Relaxed structures from a DFT study of interstitial Ni in In4AsP3 (P-43m)

They can include metastable forms and reference structures, such as a clean host or a free molecule. Learned potentials proposed many of the starting structures, and made any amorphous part.

A periodic cell (6 As, 24 In, 1 Ni and 18 P atoms, charge -4), relaxed in HSE06 with forces of up to 0.19 eV/Å left:
49
Lattice="-5.9341 -5.9341 5.9341 -5.9341 5.9341 5.9341 -5.9341 0 -11.8683" pbc="T T T"
In -7.37 1.275 -7.492
In -10.288 -1.632 -7.42
As -5.695 -0.233 -6.18
P -8.968 2.566 -6.095
P -8.844 -3.076 -5.868
In -4.471 1.417 -4.551
In -7.39 -1.442 -4.538
In -10.663 -4.238 -4.42
In -10.441 1.383 -4.441
P -2.952 -0.027 -3.064
P -5.908 2.891 -3.057
P -5.863 -2.878 -3.023
P -8.9 -0.046 -2.97
P -11.9 2.931 -3.004
P -12.079 -2.824 -2.898
In -9.855 4.252 -2.029
In -13.333 1.372 -1.571
In -7.454 -4.132 -1.496
In -4.383 -1.472 -1.543
In -7.432 1.509 -1.535
In -10.459 -1.414 -1.449
In -15.589 -0.931 -0.786
As -5.936 -0.027 0.004
As -0.154 0.026 -0.009
P -8.847 2.964 0.001
P -8.952 -2.854 0.084
As -11.965 -0.081 0.207
Ni -14.237 0.549 0.794
In -10.349 1.511 1.442
In -7.347 4.317 1.541
In -7.468 -1.459 1.579
In -4.535 1.526 1.589
In -13.909 -1.896 1.723
P -3.014 -0.101 2.898
P -14.894 0.59 2.947
P -5.958 -2.991 2.952
P -8.914 0.041 3.013
P -5.794 3.1 3.117
In -7.537 -4.435 4.375
In -10.441 -1.515 4.356
In -7.343 1.532 4.355
As -11.988 0.013 5.831
P -9.037 -3.015 5.883
As -5.976 -0.134 5.881
P -8.925 2.91 5.851
In -10.455 1.486 7.329
In -7.613 -1.51 7.36
In -7.501 4.34 7.391
P -8.984 0.041 8.76

A periodic cell (6 As, 24 In, 1 Ni and 18 P atoms, charge -3, net moment 1 μB), relaxed in HSE06 with forces of up to 0.13 eV/Å left:
49
Lattice="-5.9341 -5.9341 5.9341 -5.9341 5.9341 5.9341 -5.9341 0 -11.8683" pbc="T T T"
In -7.527 1.463 -7.51
P -8.945 -2.968 -6.152
As -5.891 0.021 -6.022
P -8.957 2.873 -5.971
As -11.664 -5.767 -5.741
In -7.447 -1.547 -4.641
In -13.282 4.46 -4.512
In -10.297 1.382 -4.374
In -9.743 -3.836 -3.827
P -12.072 -2.979 -3.037
P -2.932 0.041 -2.989
P -11.89 2.87 -3.031
P -5.89 2.9 -3.029
P -6.024 -2.886 -2.897
P -8.828 -0.136 -2.895
Ni -8.24 -2.339 -2.306
In -4.411 -1.48 -1.554
In -13.456 1.462 -1.628
In -10.587 -1.538 -1.534
In -7.466 1.506 -1.531
In -10.397 4.263 -1.518
P -8.873 -2.885 -0.092
As -11.958 0.044 0.017
As -5.944 -0.004 -0.01
P -8.932 2.905 0.066
In -10.264 -4.406 1.398
In -13.386 -1.647 1.445
In -7.507 -1.489 1.491
In -4.448 1.518 1.491
In -7.459 4.417 1.511
In -10.483 1.538 1.6
P -6 -2.991 2.92
P -14.891 -0.285 2.904
P -2.995 -0.031 2.877
P -8.94 0.02 2.972
P -5.952 2.959 2.978
In -4.491 -1.509 4.312
In -10.379 -1.542 4.373
In -13.477 1.265 4.352
In -7.466 1.513 4.443
In -7.336 -4.534 4.491
In -4.531 4.439 4.515
P -8.934 -3.031 5.852
As -11.854 -0.037 5.926
As -5.951 -0.024 5.917
P -8.894 3.001 5.932
In -7.554 -1.526 7.357
In -10.372 1.543 7.419
P -9.008 -0.064 8.853

A periodic cell (6 As, 24 In, 1 Ni and 18 P atoms, charge -1, net moment 1 μB), relaxed in HSE06:
49
Lattice="-5.9341 -5.9341 5.9341 -5.9341 5.9341 5.9341 -5.9341 0 -11.8683" pbc="T T T"
In -7.52 1.455 -7.493
P -8.908 -2.947 -6.107
As -5.886 0.028 -6.016
P -8.957 2.898 -5.971
As -11.672 -5.753 -5.749
In -7.432 -1.503 -4.628
In -10.352 1.413 -4.425
In -9.881 -3.942 -3.956
P -12.033 -2.95 -2.984
P -8.886 -0.094 -2.952
P -2.949 -0.008 -2.978
P -11.896 2.9 -3.029
P -5.923 2.907 -3.016
P -6.023 -2.934 -2.94
Ni -8.246 -2.323 -2.313
In -13.425 1.459 -1.599
In -10.566 -1.503 -1.505
In -4.445 -1.508 -1.534
In -7.469 1.48 -1.537
In -10.397 4.307 -1.534
P -8.89 -2.939 -0.098
As -11.953 0.033 0.036
As -5.947 0 -0.009
P -8.927 2.917 0.018
In -10.295 -4.422 1.446
In -13.403 -1.623 1.459
In -7.485 -1.512 1.468
In -4.443 1.51 1.495
In -7.458 4.388 1.51
In -10.435 1.53 1.554
P -6.005 -3.004 2.924
P -2.991 -0.051 2.891
P -14.844 -0.179 2.956
P -8.938 -0.007 2.954
P -5.944 2.957 2.983
In -4.495 -1.522 4.325
In -10.373 -1.556 4.382
In -13.389 1.304 4.41
In -7.467 1.491 4.418
In -7.364 -4.538 4.483
In -4.527 4.472 4.503
P -8.925 -3.027 5.868
As -5.961 -0.041 5.903
P -8.895 2.984 5.915
As -11.834 -0.058 5.953
In -7.356 4.476 7.339
In -7.537 -1.523 7.369
In -10.364 1.532 7.425
P -8.976 -0.049 8.866

A periodic cell (6 As, 24 In, 1 Ni and 18 P atoms, charge +3, net moment 1 μB), relaxed in HSE06 with forces of up to 0.16 eV/Å left:
49
Lattice="-5.9341 -5.9341 5.9341 -5.9341 5.9341 5.9341 -5.9341 0 -11.8683" pbc="T T T"
P -8.892 -0.03 -8.904
In -7.472 1.513 -7.448
As -5.912 0.041 -5.963
P -8.923 2.966 -5.954
P -8.829 -3.035 -5.855
As -11.849 -0.028 -5.91
In -10.517 -4.39 -4.441
In -7.44 -1.36 -4.427
In -10.362 1.528 -4.438
P -2.971 -0.024 -2.992
P -11.85 2.994 -2.997
P -11.908 -2.935 -2.931
P -8.917 0.041 -2.943
In -13.368 1.518 -1.62
In -10.331 -1.513 -1.533
In -4.377 -1.488 -1.48
In -7.418 1.525 -1.495
In -10.382 4.419 -1.49
In -7.435 -4.388 -1.363
P -8.929 -2.93 0.042
As -11.874 0.027 0.014
As -5.941 -0.031 -0.012
P -8.874 2.993 -0.023
In -10.361 -4.416 1.525
In -13.36 -1.593 1.491
In -7.423 -1.507 1.53
In -10.234 1.515 1.508
In -4.419 1.493 1.502
In -7.425 4.416 1.514
Ni -13.413 1.464 1.551
P -14.816 0.044 2.937
P -11.945 2.897 2.891
P -11.85 -2.97 2.986
P -5.928 -2.999 2.976
P -8.867 -0.013 2.991
P -5.921 2.948 2.956
In -7.47 -4.429 4.415
In -10.338 -1.501 4.433
In -4.458 -1.491 4.393
In -7.399 1.501 4.427
P -8.905 -2.984 5.932
As -11.849 -0.024 5.948
P -8.896 2.929 5.915
As -5.962 5.906 5.906
In -7.458 -1.514 7.431
In -10.355 1.513 7.439
In -7.457 4.417 7.423
P -8.909 -0.015 8.88
In -10.368 -1.501 10.334

A periodic cell (6 As, 24 In, 1 Ni and 18 P atoms, charge +2, net moment 2 μB), relaxed in DD-RSH-CAM with forces of up to 0.23 eV/Å left:
49
Lattice="-5.9341 -5.9341 5.9341 -5.9341 5.9341 5.9341 -5.9341 0 -11.8683" pbc="T T T"
In -7.474 1.503 -7.456
As -5.906 0.049 -5.97
P -8.922 2.957 -5.953
P -8.862 -3.002 -5.887
As -11.857 -0.02 -5.918
In -10.529 -4.41 -4.439
In -7.435 -1.361 -4.433
In -10.367 1.511 -4.441
P -2.971 -0.017 -2.983
P -11.852 3 -3.006
P -11.916 -2.931 -2.941
P -8.916 0.045 -2.946
P -5.915 2.957 -2.946
In -13.364 1.513 -1.626
In -10.321 -1.533 -1.545
In -4.394 -1.496 -1.49
In -7.415 1.507 -1.493
In -10.383 4.404 -1.487
In -7.435 -4.408 -1.35
P -8.921 -2.927 0.049
As -11.856 0.016 -0.002
As -5.933 -0.024 -0.005
P -8.862 2.996 -0.021
In -10.354 -4.426 1.529
In -13.358 -1.62 1.491
In -7.412 -1.501 1.54
In -1.537 -1.51 1.483
Ni -13.401 1.484 1.535
In -10.228 1.509 1.503
In -4.426 1.493 1.502
In -7.418 4.421 1.532
P -14.82 0.042 2.942
P -11.91 2.93 2.924
P -5.928 -2.993 2.979
P -8.868 -0.006 2.993
P -2.968 -0.021 2.963
P -5.918 2.953 2.966
In -7.469 -4.43 4.419
In -10.346 -1.504 4.427
In -4.453 -1.495 4.402
In -7.404 1.504 4.434
P -8.912 -2.98 5.93
P -8.903 2.94 5.917
As -5.968 5.908 5.899
As -11.843 -0.025 5.958
In -7.47 -1.506 7.42
In -10.358 1.514 7.441
P -8.913 -0.008 8.884
In -10.361 -1.506 10.346

A periodic cell (6 As, 24 In, 1 Ni and 18 P atoms), relaxed in DD-RSH-CAM with forces of up to 0.16 eV/Å left:
49
Lattice="-5.9341 -5.9341 5.9341 -5.9341 5.9341 5.9341 -5.9341 0 -11.8683" pbc="T T T"
In -7.473 1.474 -7.475
P -8.933 -2.996 -6
As -5.914 0.01 -5.981
P -8.923 2.916 -5.952
In -7.446 -1.53 -4.566
In -10.363 -4.42 -4.433
In -10.341 1.425 -4.417
P -11.922 -2.99 -3.002
P -2.981 -0.007 -2.994
P -11.874 2.909 -2.991
P -5.939 2.942 -2.999
P -5.994 -2.939 -2.932
P -8.872 -0.08 -2.938
Ni -7.921 -2.036 -2.059
In -13.413 1.466 -1.559
In -10.487 -1.516 -1.521
In -4.438 -1.501 -1.512
In -7.447 1.494 -1.518
In -10.386 4.372 -1.527
P -8.873 -2.931 -0.083
As -11.917 0.011 0.012
As -5.931 0.011 0.008
P -8.921 2.942 -0.006
In -10.327 -4.405 1.453
In -13.396 -1.562 1.476
In -7.465 -1.497 1.49
In -10.413 1.531 1.528
In -4.424 1.507 1.51
In -7.461 4.4 1.503
P -5.971 -2.982 2.936
P -14.879 -0.067 2.922
P -2.978 -0.04 2.941
P -8.93 0.003 2.955
P -5.949 2.95 2.963
In -7.454 -4.452 4.406
In -10.379 -1.527 4.397
In -4.465 -1.529 4.384
In -13.406 1.371 4.386
In -7.457 1.492 4.417
In -4.448 4.403 4.428
P -8.923 -2.99 5.9
As -11.876 -0.038 5.93
As -5.947 -0.028 5.919
P -8.91 2.959 5.918
As -5.941 5.928 5.928
In -7.48 -1.528 7.399
In -10.384 1.51 7.416
In -7.433 4.396 7.425
P -8.943 -0.036 8.865

A periodic cell (6 As, 24 In, 1 Ni and 18 P atoms, charge +4), relaxed in DD-RSH-CAM with forces of up to 0.13 eV/Å left:
49
Lattice="-5.9341 -5.9341 5.9341 -5.9341 5.9341 5.9341 -5.9341 0 -11.8683" pbc="T T T"
P -8.911 -0.028 -8.874
In -10.367 -1.51 -7.414
In -7.48 1.542 -7.445
As -5.917 0.049 -5.96
P -8.851 -3.028 -5.862
As -11.858 -0.024 -5.897
P -8.929 2.965 -5.937
In -10.523 -4.386 -4.428
In -7.453 -1.362 -4.43
In -10.38 1.545 -4.429
P -3.004 -0.027 -2.975
P -11.86 3.034 -3.006
P -11.916 -2.913 -2.932
P -8.924 0.052 -2.947
P -5.932 2.963 -2.947
In -13.377 1.549 -1.637
In -16.292 -1.494 -1.487
In -10.334 -1.49 -1.532
In -4.446 -1.508 -1.497
In -7.431 1.536 -1.488
In -10.379 4.457 -1.495
In -7.461 -4.383 -1.341
As -11.874 0.034 0.008
As -5.959 -0.025 0.001
As -0.045 -0.018 -0.019
P -8.872 3.024 -0.022
P -8.925 -2.893 0.061
In -10.363 -4.394 1.53
In -13.386 -1.59 1.514
In -1.582 -1.487 1.469
Ni -13.358 1.494 1.52
In -4.444 1.505 1.533
In -10.239 1.554 1.522
In -7.406 -1.484 1.59
In -7.414 4.431 1.569
P -14.813 0.078 2.939
P -11.953 2.92 2.918
P -5.941 -2.992 3.015
P -8.887 0.002 3.01
P -5.931 2.952 2.993
In -7.501 -4.423 4.433
In -10.386 -1.496 4.422
In -7.424 1.514 4.458
P -8.941 -2.983 5.941
P -8.933 2.935 5.927
As -11.868 -0.023 5.965
In -7.504 -1.497 7.411
In -10.384 1.526 7.468
P -8.925 -0.014 8.895

A periodic cell (6 As, 24 In, 1 Ni and 18 P atoms, charge -2), relaxed in DD-RSH-CAM:
49
Lattice="-5.9341 -5.9341 5.9341 -5.9341 5.9341 5.9341 -5.9341 0 -11.8683" pbc="T T T"
In -7.522 1.441 -7.5
P -8.926 -2.973 -6.154
As -5.882 0.015 -6.009
P -8.962 2.882 -5.988
As -11.633 -5.724 -5.715
In -7.458 -1.539 -4.635
In -13.267 4.484 -4.533
In -10.324 1.415 -4.398
In -9.759 -3.825 -3.841
P -12.077 -2.978 -3.02
P -2.933 0.003 -2.972
P -11.906 2.882 -3.029
P -5.896 2.905 -3.025
P -6.014 -2.91 -2.913
P -8.863 -0.083 -2.931
Ni -8.255 -2.307 -2.324
In -13.435 1.438 -1.614
In -10.576 -1.54 -1.541
In -4.423 -1.5 -1.531
In -7.477 1.524 -1.547
In -10.397 4.267 -1.527
P -8.879 -2.912 -0.086
As -11.946 0.021 0.032
As -5.957 0.009 -0.018
P -8.923 2.914 0.053
In -10.27 -4.411 1.434
In -13.404 -1.655 1.453
In -7.494 -1.496 1.484
In -4.443 1.508 1.49
In -7.447 4.399 1.517
In -10.452 1.545 1.578
P -6.018 -3.003 2.923
P -14.882 -0.246 2.924
P -2.994 -0.06 2.877
P -8.938 0.008 2.969
P -5.941 2.954 2.989
In -4.494 -1.529 4.31
In -10.379 -1.547 4.383
In -13.458 1.313 4.352
In -7.458 1.488 4.437
In -7.343 -4.554 4.498
In -4.537 4.478 4.516
P -8.933 -3.035 5.851
As -11.865 -0.035 5.921
As -5.946 -0.047 5.917
P -8.884 2.989 5.929
In -7.561 -1.528 7.361
In -10.384 1.534 7.414
P -9.004 -0.057 8.849

A periodic cell (6 As, 24 In, 1 Ni and 18 P atoms, charge -2), relaxed in DD-RSH-CAM:
49
Lattice="-5.9341 -5.9341 5.9341 -5.9341 5.9341 5.9341 -5.9341 0 -11.8683" pbc="T T T"
In -7.532 1.462 -7.511
P -8.934 -2.948 -6.14
As -5.864 0.036 -6.041
P -8.955 2.896 -5.984
As -11.63 -5.727 -5.716
In -7.43 -1.498 -4.672
In -10.39 1.448 -4.459
In -9.767 -3.86 -3.862
P -12.049 -2.983 -3.027
P -5.973 -2.95 -2.96
P -8.911 -0.046 -2.974
P -2.931 0.002 -2.953
P -11.917 2.905 -3.033
P -5.921 2.901 -3.011
Ni -8.207 -2.268 -2.278
In -13.456 1.468 -1.626
In -10.625 -1.5 -1.516
In -4.416 -1.529 -1.538
In -7.47 1.487 -1.533
In -10.389 4.27 -1.532
P -8.936 -2.957 -0.057
As -5.966 -0.036 -0.019
As -11.981 0.054 0.038
P -8.912 2.911 0.04
In -10.3 -4.451 1.49
In -13.403 -1.64 1.455
In -7.513 -1.544 1.492
In -4.462 1.525 1.483
In -7.451 4.4 1.519
In -10.402 1.491 1.551
P -6 -3.011 2.921
P -14.867 -0.244 2.93
P -3.003 -0.022 2.875
P -8.924 -0.008 2.964
P -5.94 2.963 2.986
In -4.488 -1.51 4.298
In -10.371 -1.56 4.373
In -13.414 1.249 4.399
In -7.479 1.525 4.418
In -7.331 -4.535 4.503
In -4.536 4.465 4.52
P -8.934 -3.042 5.851
As -5.981 -0.039 5.89
P -8.88 2.997 5.942
As -11.812 -0.055 5.962
In -7.35 4.504 7.344
In -7.553 -1.543 7.365
In -10.342 1.546 7.444
P -8.985 -0.075 8.867

A periodic cell (6 As, 24 In, 1 Ni and 18 P atoms, charge -4), relaxed in DD-RSH-CAM with forces of up to 0.19 eV/Å left:
49
Lattice="-5.9341 -5.9341 5.9341 -5.9341 5.9341 5.9341 -5.9341 0 -11.8683" pbc="T T T"
In -7.359 1.268 -7.494
In -10.281 -1.621 -7.424
As -5.684 -0.252 -6.19
P -8.964 2.558 -6.097
P -8.852 -3.087 -5.881
In -4.471 1.411 -4.558
In -7.395 -1.448 -4.549
In -10.678 -4.229 -4.414
In -10.44 1.384 -4.431
P -2.948 -0.025 -3.068
P -5.908 2.897 -3.072
P -5.859 -2.871 -3.029
P -8.889 -0.049 -2.974
P -11.907 2.928 -2.994
P -12.088 -2.81 -2.89
In -9.863 4.241 -2.008
In -13.34 1.353 -1.575
In -7.451 -4.123 -1.503
In -4.378 -1.463 -1.539
In -10.447 -1.411 -1.453
In -7.43 1.518 -1.54
In -15.588 -0.937 -0.793
As -5.939 -0.02 0.009
As -0.151 0.022 -0.015
P -8.845 2.954 0.02
P -8.952 -2.856 0.082
As -11.971 -0.104 0.208
Ni -14.237 0.564 0.818
In -10.356 1.498 1.447
In -7.473 -1.458 1.583
In -4.539 1.536 1.601
In -7.338 4.309 1.557
In -13.906 -1.882 1.717
P -3.01 -0.095 2.892
P -5.952 -2.985 2.951
P -8.909 0.049 3.021
P -14.908 0.578 2.956
P -5.759 3.133 3.15
In -7.534 -4.43 4.369
In -10.441 -1.515 4.352
In -7.326 1.544 4.354
As -12.005 0.007 5.82
P -8.925 2.907 5.846
P -9.045 -3.024 5.876
As -5.974 -0.134 5.884
In -7.625 -1.512 7.349
In -10.467 1.487 7.316
In -7.502 4.335 7.391
P -9.001 0.034 8.748

A periodic cell (6 As, 24 In, 1 Ni and 18 P atoms, charge -4), relaxed in DD-RSH-CAM with forces of up to 0.23 eV/Å left:
49
Lattice="-5.9341 -5.9341 5.9341 -5.9341 5.9341 5.9341 -5.9341 0 -11.8683" pbc="T T T"
In -7.33 1.228 -7.506
As -5.677 -0.317 -6.215
P -8.919 2.491 -6.065
P -8.89 -2.992 -5.95
In -7.403 -1.418 -4.558
In -4.418 1.331 -4.612
In -10.736 -4.113 -4.481
In -10.445 1.339 -4.439
P -2.923 -0.048 -3.062
P -11.876 2.963 -3.064
P -5.895 -2.876 -3.04
P -8.905 -0.072 -2.953
P -5.798 2.74 -3.017
P -12.161 -2.777 -2.895
In -9.785 4.212 -2.096
In -4.401 -1.465 -1.557
In -13.303 1.457 -1.584
In -7.453 -4.185 -1.528
In -10.451 -1.477 -1.473
In -7.438 1.481 -1.505
In -15.568 -1.01 -0.738
As -0.126 0.054 -0.051
As -5.939 -0.042 0.026
P -8.81 2.987 0.024
P -8.938 -2.876 0.072
As -11.922 -0.045 0.156
Ni -14.21 0.474 0.945
In -10.33 1.556 1.439
In -7.506 -1.452 1.583
In -4.536 1.539 1.587
In -7.298 4.297 1.589
In -13.739 -2.06 1.762
P -5.986 -2.979 2.933
P -3.008 -0.087 2.867
P -8.935 0.063 3.013
P -15.189 0.701 3.11
P -5.718 3.122 3.177
In -10.439 -1.53 4.345
In -7.34 1.555 4.347
In -7.556 -4.409 4.374
In -4.414 -1.558 4.385
As -11.99 -0.004 5.826
P -8.925 2.931 5.831
P -9.043 -2.991 5.903
As -6.024 -0.132 5.89
In -10.461 1.517 7.309
In -7.486 4.377 7.35
In -7.7 -1.434 7.402
P -9.034 0.113 8.838

A periodic cell (6 As, 24 In, 1 Ni and 18 P atoms, charge -3, net moment 1 μB), relaxed in DD-RSH-CAM with forces of up to 0.15 eV/Å left:
49
Lattice="-5.9341 -5.9341 5.9341 -5.9341 5.9341 5.9341 -5.9341 0 -11.8683" pbc="T T T"
In -7.52 1.466 -7.53
P -8.977 -3.007 -6.209
As -5.883 0.025 -6.039
P -8.962 2.864 -5.988
As -11.615 -5.73 -5.72
In -7.461 -1.565 -4.702
In -13.245 4.489 -4.51
In -10.353 1.412 -4.414
In -9.754 -3.862 -3.871
P -12.049 -2.961 -3.036
P -2.92 0.035 -2.954
P -11.892 2.888 -3.018
P -5.904 2.881 -3.013
P -5.959 -2.931 -2.893
P -8.871 -0.047 -2.931
Ni -8.223 -2.295 -2.292
In -13.469 1.445 -1.66
In -10.622 -1.479 -1.518
In -4.386 -1.512 -1.532
In -7.482 1.51 -1.506
In -10.38 4.266 -1.512
P -8.927 -2.88 -0.032
As -5.95 -0.021 -0.014
As -11.996 0.065 0.046
P -8.913 2.928 0.077
In -10.289 -4.453 1.447
In -13.388 -1.677 1.446
In -7.521 -1.479 1.511
In -4.444 1.518 1.48
In -7.451 4.423 1.533
In -10.437 1.526 1.583
P -6.02 -2.988 2.905
P -14.883 -0.295 2.891
P -2.987 -0.036 2.866
P -8.937 0.028 2.996
P -5.94 2.952 2.983
In -4.495 -1.52 4.284
In -10.39 -1.548 4.37
In -13.48 1.237 4.377
In -7.313 -4.527 4.506
In -7.466 1.529 4.451
In -4.524 4.454 4.511
P -8.938 -3.042 5.829
As -11.838 -0.043 5.942
As -5.963 -0.047 5.899
P -8.864 3.006 5.971
In -7.566 -1.552 7.344
In -10.367 1.555 7.43
P -9.006 -0.081 8.828

A periodic cell (6 As, 24 In, 1 Ni and 18 P atoms, charge -1, net moment 1 μB), relaxed in DD-RSH-CAM:
49
Lattice="-5.9341 -5.9341 5.9341 -5.9341 5.9341 5.9341 -5.9341 0 -11.8683" pbc="T T T"
In -7.531 1.46 -7.515
P -8.928 -2.947 -6.142
As -5.87 0.039 -6.039
P -8.954 2.901 -5.994
As -11.626 -5.721 -5.71
In -7.435 -1.501 -4.677
In -10.393 1.469 -4.466
In -9.789 -3.853 -3.87
P -12.064 -2.959 -3.01
P -5.964 -2.965 -2.969
P -8.923 -0.029 -2.987
P -2.919 -0.025 -2.952
P -11.918 2.9 -3.027
P -5.919 2.899 -3.018
Ni -8.191 -2.254 -2.257
In -13.449 1.466 -1.612
In -10.621 -1.502 -1.51
In -4.423 -1.519 -1.526
In -7.478 1.503 -1.545
In -10.393 4.274 -1.539
P -8.929 -2.969 -0.041
As -11.983 0.044 0.043
As -5.964 -0.013 -0.021
P -8.918 2.915 0.029
In -10.311 -4.471 1.498
In -13.412 -1.648 1.465
In -7.489 -1.519 1.484
In -10.393 1.487 1.525
In -4.45 1.514 1.49
In -7.442 4.382 1.516
P -6.013 -3.009 2.92
P -14.861 -0.224 2.947
P -3.004 -0.048 2.875
P -8.933 -0.021 2.964
P -5.944 2.954 2.996
In -4.496 -1.521 4.304
In -10.375 -1.568 4.383
In -13.403 1.263 4.402
In -7.464 1.482 4.423
In -7.338 -4.543 4.507
In -4.531 4.489 4.509
P -8.932 -3.036 5.859
As -5.968 -0.054 5.901
P -8.875 2.99 5.92
As -11.819 -0.064 5.957
In -7.343 4.499 7.337
In -7.562 -1.525 7.369
In -10.359 1.545 7.426
P -8.991 -0.046 8.856

A periodic cell (6 As, 24 In, 1 Ni and 18 P atoms, charge +3, net moment 1 μB), relaxed in DD-RSH-CAM with forces of up to 0.24 eV/Å left:
49
Lattice="-5.9341 -5.9341 5.9341 -5.9341 5.9341 5.9341 -5.9341 0 -11.8683" pbc="T T T"
In -7.479 1.509 -7.455
As -5.906 0.042 -5.971
P -8.924 2.957 -5.955
P -8.861 -3.005 -5.886
As -11.851 -0.029 -5.916
In -10.53 -4.396 -4.441
In -7.435 -1.358 -4.43
In -10.366 1.525 -4.44
P -2.972 -0.028 -2.984
P -11.852 2.999 -3.004
P -11.92 -2.934 -2.94
P -8.917 0.039 -2.942
P -5.914 2.955 -2.946
In -13.366 1.518 -1.624
In -10.326 -1.533 -1.543
In -4.391 -1.499 -1.49
In -7.415 1.522 -1.491
In -10.381 4.406 -1.487
In -7.435 -4.394 -1.349
As -11.854 0.008 -0.003
As -5.935 -0.032 -0.008
P -8.864 2.995 -0.017
P -8.924 -2.929 0.051
In -10.357 -4.42 1.53
In -13.361 -1.613 1.492
In -7.414 -1.5 1.54
In -1.535 -1.511 1.482
Ni -13.396 1.483 1.534
In -10.23 1.514 1.509
In -4.422 1.5 1.503
In -7.415 4.423 1.53
P -14.824 0.037 2.944
P -11.912 2.928 2.926
P -5.93 -2.997 2.977
P -8.864 -0.012 2.996
P -2.969 -0.032 2.96
P -5.917 2.948 2.963
In -7.473 -4.423 4.412
In -10.344 -1.5 4.425
In -4.451 -1.499 4.401
In -7.402 1.51 4.432
P -8.91 -2.984 5.929
P -8.901 2.932 5.916
As -5.968 5.903 5.899
As -11.843 -0.028 5.954
In -7.471 -1.505 7.419
In -10.355 1.521 7.444
P -8.912 -0.014 8.881
In -10.36 -1.5 10.342

A periodic cell (6 As, 24 In and 18 P atoms), relaxed in DD-RSH-CAM with forces of up to 0.27 eV/Å left:
48
Lattice="-5.9341 -5.9341 5.9341 -5.9341 5.9341 5.9341 -5.9341 0 -11.8683" pbc="T T T"
P -8.891 -0.011 -8.907
In -7.424 1.489 -7.452
In -10.348 -1.514 -7.441
P -8.887 2.95 -5.952
P -8.884 -2.98 -5.937
As -11.855 -0.004 -5.936
As -5.925 -0.012 -5.929
As -11.857 5.911 -5.939
In -10.341 -4.451 -4.436
In -13.354 -1.526 -4.431
In -7.427 -1.518 -4.433
In -10.344 1.503 -4.427
In -13.365 4.409 -4.427
P -11.852 -2.994 -2.971
P -14.819 -0.025 -2.969
P -8.888 -0.017 -2.972
P -2.955 -0.017 -2.972
P -11.856 2.954 -2.963
In -10.339 -1.533 -1.517
In -4.419 -1.524 -1.515
In -13.362 1.488 -1.509
In -7.434 1.503 -1.517
In -10.37 4.442 -1.496
P -8.884 -2.997 -0.006
As -11.85 -0.025 -0.009
As -5.928 -0.013 -0.013
P -8.898 2.961 -0.013
In -10.345 -4.44 1.506
In -13.358 -1.529 1.495
In -7.423 -1.531 1.498
In -10.346 1.491 1.498
In -4.421 1.492 1.499
In -7.436 4.41 1.5
P -11.847 -2.978 2.962
P -5.917 -2.983 2.97
P -14.826 -0.033 2.963
P -8.889 -0.024 2.956
P -11.858 2.949 2.955
P -5.926 2.952 2.962
In -7.426 -4.446 4.426
In -10.344 -1.521 4.429
In -13.359 1.477 4.415
In -7.436 1.489 4.417
In -4.422 4.402 4.419
P -8.885 -2.986 5.933
As -11.853 -0.016 5.938
P -8.892 2.95 5.928
In -10.343 1.491 7.446

A periodic cell (6 As, 24 In, 1 Ni and 18 P atoms, charge +1, net moment 1 μB), relaxed in HSE06:
49
Lattice="-5.9341 -5.9341 5.9341 -5.9341 5.9341 5.9341 -5.9341 0 -11.8683" pbc="T T T"
In -7.485 1.472 -7.484
P -8.938 -3.011 -5.978
As -5.946 -0.011 -5.99
P -8.927 2.924 -5.964
In -10.399 -4.457 -4.467
In -7.466 -1.535 -4.538
In -10.411 1.48 -4.479
In -4.463 1.477 -4.452
P -11.918 -3.01 -3.014
P -5.972 -2.975 -2.977
P -8.913 -0.053 -2.981
P -2.972 -0.009 -3.016
P -11.89 2.922 -2.989
P -5.953 2.95 -3.008
Ni -7.484 -1.568 -1.56
In -13.415 1.47 -1.552
In -10.48 -1.534 -1.541
In -4.374 -1.527 -1.542
In -7.466 1.527 -1.536
In -10.389 4.391 -1.545
P -8.911 -2.97 -0.054
As -11.921 -0.012 -0.013
As -5.963 -0.049 -0.038
P -8.932 2.951 -0.021
In -13.415 -1.545 1.473
In -7.474 -1.526 1.546
In -10.377 1.475 1.466
In -4.434 1.488 1.493
In -7.454 4.397 1.48
P -5.955 -3.005 2.941
P -14.883 -0.042 2.917
P -2.995 -0.048 2.929
P -5.962 2.928 2.936
P -8.941 -0.009 2.958
In -7.457 -4.456 4.405
In -10.389 -1.535 4.403
In -4.454 -1.539 4.392
In -13.413 1.405 4.385
In -7.453 1.478 4.409
In -4.455 4.39 4.397
P -8.935 -3.005 5.892
As -5.963 -0.054 5.907
As -11.886 -0.034 5.912
P -8.911 2.93 5.914
As -5.959 5.895 5.9
In -7.489 -1.541 7.407
In -10.385 1.481 7.411
In -7.452 4.391 7.414
P -8.939 -0.038 8.868

A periodic cell (6 As, 24 In, 1 Ni and 18 P atoms, charge +1, net moment 1 μB), relaxed in DD-RSH-CAM:
49
Lattice="-5.9341 -5.9341 5.9341 -5.9341 5.9341 5.9341 -5.9341 0 -11.8683" pbc="T T T"
In -7.485 1.473 -7.483
P -8.94 -3.012 -5.979
As -5.948 -0.014 -5.989
P -8.93 2.925 -5.967
In -10.399 -4.46 -4.468
In -7.469 -1.538 -4.534
In -10.413 1.482 -4.48
In -4.468 1.475 -4.449
P -11.92 -3.013 -3.017
P -5.962 -2.981 -2.985
P -8.921 -0.049 -2.988
P -2.97 -0.01 -3.019
P -11.892 2.924 -2.991
P -5.957 2.952 -3.008
In -13.416 1.472 -1.553
Ni -7.467 -1.551 -1.539
In -10.479 -1.538 -1.545
In -4.368 -1.528 -1.542
In -7.468 1.528 -1.538
In -10.389 4.392 -1.547
P -8.918 -2.977 -0.049
As -11.922 -0.016 -0.016
As -5.958 -0.041 -0.031
P -8.933 2.953 -0.024
In -13.419 -1.545 1.473
In -10.373 1.47 1.459
In -4.429 1.49 1.497
In -7.453 4.394 1.479
In -7.475 -1.53 1.551
P -5.954 -3.008 2.943
P -14.881 -0.04 2.919
P -2.994 -0.047 2.931
P -5.96 2.929 2.936
P -8.943 -0.011 2.959
In -7.459 -4.456 4.405
In -10.391 -1.537 4.403
In -4.454 -1.539 4.392
In -13.411 1.415 4.384
In -7.453 1.478 4.406
In -4.456 4.391 4.396
P -8.934 -3.004 5.893
As -5.964 -0.052 5.904
As -11.888 -0.032 5.91
P -8.91 2.928 5.914
As -5.962 5.895 5.9
In -7.488 -1.54 7.407
In -10.385 1.479 7.411
In -7.453 4.392 7.415
P -8.938 -0.039 8.868
